DFT results

With r²SCAN, we obtain for polar orthorhombic (Pca21) ZrO2 with La on 6.25% of the cation sites and compensating vacancies on 1.56% of the O sites ((001) film at +2% biaxial strain, one quasi-random Zr30La2O63 cell) (remark: not checked against measurements) a mean static permittivity (at fixed strain) of 30.1, a static permittivity normal to the film (at fixed strain) of 32.4, a mean optical permittivity of 4.95, a static permittivity along the long axis a (at fixed strain) of 23.8, a static permittivity along b (at fixed strain) of 34.1 and a static permittivity along the polar axis c (at fixed strain) of 32.4. Calculations on gaseous ZrCl2(NH2) (name: amidodichlorozirconium) with ωB97M-V without VV10//ωB97X-D3(BJ) (remark: not checked against measurements) yield a mean static electronic polarizability of 12.5 Å³. With transition-state theory on HSE06-D3(BJ)//r2SCAN+rVV10, we obtain for the reaction C3H7Cl2OSi* + H* → C3H8Cl2OSi at a full inhibitor layer of trichloro(propyl)silane (bound by Si(nPr)Cl3 + H* → SiC3H7Cl2* + HCl; 2.7 per nm²) on amorphous Al2O3 with 7.2 OH per nm² (1.11 nm² cell) (remark: r2SCAN+rVV10 missed its lab check on layers' densities and losses; one patch of a glass that a learned potential made; the slab has a lower form) a Arrhenius activation energy of the forward reaction (250 °C) of 0.69 eV, a log10 of the rate constant of the forward reaction in s⁻¹ (250 °C) of 5.8, a log10 of the reverse rate constant in s⁻¹ (250 °C) of 12.8, a Arrhenius activation energy of desorption of the gaseous product (250 °C) of 1.08 eV and a log10 of the rate constant of desorption of the gaseous product in s⁻¹ (250 °C) of 8.1. With transition-state theory on optB88-vdW//r2SCAN+rVV10, we obtain for the reaction MoO2Cl* + H2 → (MoO2Cl·H2)* (with its H-H bond parted) on TiN(111), with a full layer of O in the places of the next N, and H on one O in three, carrying the product of O-H* + MoO2Cl2 → O-MoO2Cl* + HCl (A = 0.93 nm², P = 10 Pa) (remark: not checked against measurements; includes a surface proton's move; other bonds change too; with estimated vibrations) a log10 of the net rate per site in s⁻¹, ignoring competing reactions (150 °C) of -23.8, a log10 of the net rate per site in s⁻¹, ignoring competing reactions (250 °C) of -18.8, a log10 of the net rate per site in s⁻¹, ignoring competing reactions (350 °C) of -15.4 and a log10 of the net rate per site in s⁻¹, ignoring competing reactions (450 °C) of -13.0. Calculations on a free-standing 1.05 nm thick (110) film of RuAl (Pm-3m) (5 atomic layers, with 7.9 O atoms/nm² adsorbed in an ordered layer on the top face) with RPBE on rescaled r2SCAN geometries (remark: not checked against measurements) yield an adsorption energy per O atom (against ½ O2, negative if bound, without zero-point energy) of -2.77 eV. Calculations on the gas-phase dissociative ionization e⁻ + AsO2Br → AsOBr⁺ + O + 2 e⁻ with ωB97M-V//ωB97X-D3(BJ) (remark: not checked against measurements; unsure, as CCSD(T) disagrees) yield a thermochemical threshold energy at 0 K of 13.13 eV. With PW6B95-D3(BJ)//ωB97X-D3(BJ), we obtain for the gas-phase reaction Mo(CO)5 + C6H5OH → MoH(OC6H5)(CO)5 (second reactant: a molecular model of a phenolic hydroxyl; surface modeled: an oxidised carbon mask, or a resist) (remark: not checked against measurements) an activation enthalpy at 298 K (from separated reactants, singlet path) of 92.9 kJ/mol. Calculations on the 180° domain wall on (21-30) in wurtzite InN (an IDB* with a kink every 2½ cells, whose step moves those kinks, at -4% biaxial strain across the polar axis) with r2SCAN+rVV10 (remark: not checked against measurements; one structure has almost no gap; small changes of the gap are unreliable) yield a theoretical band gap (of a single domain, on the supercell's k-mesh) of 0.00 eV, a theoretical band gap (with the walls, on the supercell's k-mesh) of 0.01 eV, a valence band edge relative to a single domain's of 0.00 eV and a conduction band edge relative to a single domain's of 0.01 eV. Calculations on gaseous SnCl(OH)3⁺ (doublet, cation of: chlorotrihydroxotin) with ωB97X-D3(BJ) yield a lowest Hirshfeld spin population on one hydroxo ligand of 0.00 and a highest Hirshfeld spin population on one hydroxo ligand of 0.51. Calculations on one impact of a neutral 25 eV Ne atom on GaN(0001), with three Cl for every four top Ga atoms (θ = 0° from the surface normal, impact parameter b = 1.42 Å (Cl, height 1.8 Å) and 0.16 Å (Ga, depth 0.1 Å), T<sub>slab</sub> = 0 K, depth = 0 at the topmost host atom, negative above) with r2SCAN molecular dynamics (remark: one trajectory, not a mean) yield a kinetic energy of the projectile (at 0.8 fs) of 25.00 eV, a kinetic energy of the projectile (at 5 fs) of 24.88 eV, a kinetic energy of the projectile (at 9.3 fs) of 23.97 eV, a kinetic energy of the projectile (at 13.7 fs) of 20.63 eV, a kinetic energy of the projectile (at 18.5 fs) of 17.74 eV and a kinetic energy of the projectile (at 23.5 fs) of 17.66 eV. With HSE06, we obtain for an Al atom (bonded to 4 N at 1.88 to 1.93 Å; 1.4 Å into the Al0.25Ga0.75N from the interface at the N face (000-1) of Al0.25Ga0.75N) in a stack of SiO2 on the polar faces of Al0.25Ga0.75N (remark: one small model of the interface) an intrinsic-atomic-orbital (IAO) charge of Al (ground state) of 1.07 e. With r2SCAN+rVV10//rev-vdW-DF2, we obtain for the reaction Ni(CO)2* → Ni(CO)* + CO* on Ni(111) (remark: this method puts whole depositions too far uphill) a reaction energy (each species adsorbed separately) of 0.10 eV. Calculations on the aqueous cleavage of the Si-O bond of Si(OSiH3)2(CH3)-OSiH3 (a cluster model of a low-k organosilicate) by H3PO4 with H3O⁺ (3 further explicit waters, etchant at 1 mol/L, its parts already together, direct path with no adduct) with PBE0-D3(BJ)/SMD//B3LYP-D4 (remark: this method missed its lab check; the change with temperature is unreliable) yield a log10 of the Eyring rate per bond in s⁻¹ (80 °C, 1 mol/L of preassociated etchant) of 0.7 and a log10 of the Eyring rate per bond in s⁻¹ (160 °C, 1 mol/L of preassociated etchant) of 1.1. Calculations on RbAgF<sub>3</sub> (I4/mcm, No. 140) (at the r2SCAN equilibrium geometry) with LAK + Boltzmann transport with a constant mean free path (remark: not checked against measurements) yield a transverse orbital magnetoresistance Δρ/ρ (averaged over three axes, with field times mean free path at 100 T nm) of 1.3 %, a transverse orbital magnetoresistance Δρ/ρ (averaged over three axes, with field times mean free path at 1000 T nm) of 40 %, a longitudinal orbital magnetoresistance Δρ/ρ (averaged over three axes, with field times mean free path at 100 T nm) of 0.63 % and a longitudinal orbital magnetoresistance Δρ/ρ (averaged over three axes, with field times mean free path at 1000 T nm) of 13 %. Calculations on the complex formed by substitutional fluorine on the oxygen site and substitutional carbon on the silicon site in quartz (SiO<sub>2</sub>) (P3<sub>2</sub>21, No. 154) (charge 0, spin 1/2, about C1 symmetry, nucleus: O with 2 Si at 1.61 Å, 3.76 Å from the atom with the most spin) with PBEsol on HSE06 geometries yield an isotropic ¹⁷O hyperfine coupling a of -8.09 MHz, an axial ¹⁷O hyperfine coupling b (A∥ = a + 2b) of -0.55 MHz, a quadrupole coupling eQVzz/h of ¹⁷O of -5.29 MHz and a net spin on the atom (in its Voronoi cell) of 0.005 electrons. With HSE06 on r2SCAN geometries, we obtain for an O atom (neighbours Ga at 1.83 Å (which has 3 O), In at 2.15 Å (5 O), In at 2.17 Å (5 O); 2.78 Å from the defect) at an O vacancy (charge +1; the missing O was bonded to 2 Ga and 2 Zn; nearest metals Ga at 1.7 Å, Zn at 2.1 Å, Zn at 2.3 Å, Ga at 2.6 Å and Zn at 3.5 Å) in underdense amorphous InGaZnO<sub>4</sub> of density 5.24 g/cm³ (remark: not checked against measurements; a learned potential made the glass; the structure isn't a minimum in HSE06; this form is never the stable one in HSE06) an isotropic ¹⁷O hyperfine coupling of -64.9 MHz, a principal ¹⁷O hyperfine value (smallest in size) of -54.0 MHz, a principal ¹⁷O hyperfine value (middle in size) of -54.6 MHz and a principal ¹⁷O hyperfine value (largest in size) of -86.1 MHz. Calculations on W_2/β-Si<sub>3</sub>N<sub>4</sub>(10-10) with surface NH<sub>2</sub> and NH densities of 4.5 and 4.5 nm⁻², respectively (prior to any reaction with the substrate) with rev-vdW-DF2 (remark: the same calculation in r2SCAN+rVV10 missed its lab check; may include a change of the surface itself) yield an energy of the heaped or upright form less the flat-lying form of -0.36 eV. With r2SCAN-D4//ωB97X-D3(BJ), we obtain for gaseous SnHBr (name: bromohydridotin) (remark: not checked against measurements) a vertical ionization energy of 8.94 eV, an adiabatic ionization energy of 8.80 eV, a vertical electron affinity of 1.43 eV, an adiabatic electron affinity of 1.59 eV and an anion vertical detachment energy of 1.65 eV. With optB86b-vdW, we obtain for a 5-layer stack of BN in Ab Bc Ca Bc Ca stacking (sites labeled bottom to top, uppercase for anions and lowercase for cations) (remark: not checked against measurements) a spacing between the facing atomic planes of layers 1 and 2 (from the bottom) of 3.258 Å, a spacing between the facing atomic planes of layers 2 and 3 (from the bottom) of 3.250 Å, a spacing between the facing atomic planes of layers 3 and 4 (from the bottom) of 3.247 Å and a spacing between the facing atomic planes of layers 4 and 5 (from the bottom) of 3.255 Å. Calculations on Sc<sub>2</sub>Ir (Fd-3m, No. 227) (at the r2SCAN equilibrium geometry) with r2SCAN+SOC + Boltzmann transport with a constant mean free path (remark: not checked against measurements) yield a transverse orbital magnetoresistance Δρ/ρ (averaged over three axes, with field times mean free path at 100 T nm) of 2.4 %, a transverse orbital magnetoresistance Δρ/ρ (averaged over three axes, with field times mean free path at 1000 T nm) of 72 %, a longitudinal orbital magnetoresistance Δρ/ρ (averaged over three axes, with field times mean free path at 100 T nm) of 0.95 % and a longitudinal orbital magnetoresistance Δρ/ρ (averaged over three axes, with field times mean free path at 1000 T nm) of 17 %. Calculations on one impact of a neutral 14.3 eV Xe atom on clean Pt(111) surface (target at 0 K, bombarded at 45° to the normal, line of incidence 1.09 and 1.00 Å from two Pt atoms in the top surface plane, depth zero at the highest host atom, negative on the vacuum side) with r2SCAN molecular dynamics (remark: one trajectory, not a mean) yield a gain in potential energy (at 87.7 fs) of 6.16 eV, a gain in potential energy (at 96.1 fs) of 3.91 eV, a gain in potential energy (at 137.8 fs) of 3.80 eV, a gain in potential energy (at 177.6 fs) of 4.15 eV, a gain in potential energy (at 236.9 fs) of 3.85 eV and a gain in potential energy (at 276.5 fs) of 3.37 eV. Calculations on S substituting for Sc at the coincidence interface of Al3Sc(111) with Ru(0001) (one solute atom per 0.87 nm², matched at 3:13 surface cells, rotated by 16.1°, Ru strained by 2.7% and 2.7%) with RPBE (remark: the same calculation in r2SCAN missed its lab check; an idealized interface, with no sites tried inside the Ru; the conductor would break within itself first) yield a Rice-Wang change in the work of separation per solute atom (negative if embrittling) (solute on the Al3Sc fracture surface) of -0.64 eV. With rev-vdW-DF2, we obtain for the band of the antisymmetric N-H stretch of NH2 bonded to Si (the lower in wavenumber of 2 such; one mode per cell) at the reacting site after the step N-H* + MoO2Cl2 → N-MoO2Cl* + HCl on NH<sub>2</sub>/H-terminated Si(100)-(2×1) (one of each per dimer, all NH<sub>2</sub> on the same side of the dimer row) (supercell cross-section 1.2 nm²) (remark: the product may have lower forms) a mean length of the stretching bonds of 1.025 Å. Calculations on F on O's site next to interstitial H in Si2N2O (Cmc21) (charge -1, spin 1/2, about Cs symmetry, nucleus: N with 3 Si at 1.71 to 1.79 Å, 1.79 Å from the atom with the most spin, mean of 2 alike) with r2SCAN on HSE06 geometries (remark: this charge is never the stable one; in a test radical the isotropic part was over 25% off the all-electron value) yield an isotropic ¹⁴N hyperfine coupling a of 21.2 MHz and an axial ¹⁴N hyperfine coupling b (A∥ = a + 2b) of 1.73 MHz.